We ran PET-OMat-S (machine-learned potential) on MgMnS<sub>2</sub> in C2/m, No. 12 and found that its arithmetic mean of the Voigt and Reuss shear moduli is 36.19 GPa, its modulus of elasticity (Hill average) is 93.24 GPa, its Voigt-Reuss-Hill Poisson ratio ν<sub>VRH</sub> is 0.288, its polycrystalline P-wave velocity is 6.035 km/s, its S-wave velocity of the polycrystalline material is 3.292 km/s and its θ<sub>D</sub> from elastic constants is 418.5 K.